First-principles data

* tantalum monoboride in I4₁/amd, no. 141: r2SCAN shear modulus 216 GPa, Young's modulus 524 GPa
* Sc₄SbSeBr₄ in P3m1, no. 156: r2SCAN shear modulus 12 GPa, Young's modulus 29 GPa
* Rb₂NpO₄ in I4/mmm, no. 139: r2SCAN+U shear modulus 26 GPa, Young's modulus 69 GPa
* Tl₃Cu₅O₄ in P2₁/c, no. 14: r2SCAN+U shear modulus 6 GPa, Young's modulus 18 GPa
* Sr₆V₅ReO₁₈ in P4/mmm, no. 123: r2SCAN shear modulus 111 GPa, Young's modulus 278 GPa
* Be₃MoN₄ in P-43m, no. 215: r2SCAN shear modulus 115 GPa, Young's modulus 288 GPa
* MgTi₂N₃ in P-3m1, no. 164: r2SCAN shear modulus 182 GPa, Young's modulus 436 GPa
* molybdenum trioxide in R3c, no. 161: r2SCAN shear modulus 25.5 GPa, Young's modulus 61.2 GPa
* Ti2AlB2N2 in R-3m: r2SCAN shear modulus 229 GPa, Young's modulus 535 GPa
* PtSnTe₂Cl₂ in R-3m, no. 166: r2SCAN+rVV10 shear modulus 14 GPa, Young's modulus 35 GPa
* BeAlSiO₃N in Pca2₁, no. 29: r2SCAN shear modulus 78 GPa, Young's modulus 187 GPa
* VMoH₄ in P4/mmm, no. 123: r2SCAN shear modulus 86 GPa, Young's modulus 219 GPa
* CuAlSi₂As₄ in P-42c, no. 112: r2SCAN shear modulus 50 GPa, Young's modulus 125 GPa
* RbNaNb₂Se₄ in P-3m1, no. 164: r2SCAN+rVV10 shear modulus 44 GPa, Young's modulus 108 GPa
* PbTaS₃ in Pnma, no. 62: r2SCAN shear modulus 19 GPa, Young's modulus 47 GPa
* Pb3Cu8ZnO8 in P2/c: r2SCAN+U shear modulus 20 GPa, Young's modulus 54 GPa
* CaHo6FeNi8Sb8 in F-43m: r2SCAN shear modulus 55 GPa, Young's modulus 139 GPa
* Cu₂GeO₃ in P-1, no. 2: r2SCAN shear modulus 26 GPa, Young's modulus 71 GPa
* VCrAlB₂ in Cmcm, no. 63: r2SCAN shear modulus 169 GPa, Young's modulus 393 GPa
* Li₂AlB₂ in R-3m, no. 166: r2SCAN+rVV10 shear modulus 37 GPa, Young's modulus 92 GPa
* Pr₆YGa in P4/mmm, no. 123: r2SCAN shear modulus 22 GPa, Young's modulus 54 GPa
* NbV₃Co₄Si₄ in P-43m, no. 215: r2SCAN shear modulus 117 GPa, Young's modulus 295 GPa
* K₂SrTe in I4/mmm, no. 139: r2SCAN+rVV10 shear modulus 5 GPa, Young's modulus 12 GPa
* Ge₄WO₁₁ in P-1, no. 2: r2SCAN shear modulus 126 GPa, Young's modulus 314 GPa